First-principles data

Sr$_4$CdHgP$_2$As$_2$ in Pm by PBEsol (remark: without LO-TO splitting) => highest Γ-point phonon frequency 325 cm-1
Nb-Mo-Cu compound NbMoCu$_6$ in P4/mmm by MACE-MPA-0 (machine-learned potential) (remark: without LO-TO splitting) => highest Γ-point phonon frequency 232 cm-1
Ti-Rh-Al compound TiRh$_2$Al$_3$ in P4/mmm, +0.75% isotropic strain within the (001) plane by HSE06 (remark: without LO-TO splitting) => highest Γ-point phonon frequency 404 cm-1
SiGe$_4$C in P3m1, at a pressure of 6 GPa by HSE06 (remark: without LO-TO splitting) => highest Γ-point phonon frequency 690 cm-1
MgCdSSe in P3m1, -1% isotropic strain within the (0001) plane by r2SCAN (remark: without LO-TO splitting) => highest Γ-point phonon frequency 317 cm-1
Mg-Co-Ga compound Mg$_3$Co$_2$Ga in P4/mmm by PBEsol (remark: without LO-TO splitting) => highest Γ-point phonon frequency 307 cm-1
copper scandium aluminum telluride CuSc$_4$AlTe$_8$ in P$\bar{4}$2m by r2SCAN (remark: without LO-TO splitting) => highest Γ-point phonon frequency 305 cm-1
Y2WMo in P4mm by PBEsol (remark: without LO-TO splitting) => highest Γ-point phonon frequency 233 cm-1